Calculations on NiTl2F6 in P-3m1 with DFT-r2SCAN yield a theoretical density of 7.394 g/cm³, a mean NN distance of 2.031 Å, a lattice parameter a of 5.689 Å, a c-axis length of 4.659 Å and an average nearest-neighbor distance at the 6-coordinate Ni site of 1.804 Å.